{"formula": "bare Co(0001)", "case": "surface Co atom (bonded to H and 9 Co, and to Si of the adsorbate; 0.1 Å above the adsorbate-free surface's top heavy atom) beside reacted SiHMe3 (split into C3H9Si (on Co) and H (on Co)), coverage 1.19 per nm²", "xc": "r²SCAN+rVV10", "remark": "other products may be lower", "internuclear distance of the cobalt-hydrogen bond [Å]": 1.76, "shortest Co-Co bond distance [Å]": 2.45, "largest bond length d(Co–Co) [Å]": 2.50, "Co–Si bond length to the adsorbate [Å]": 2.65}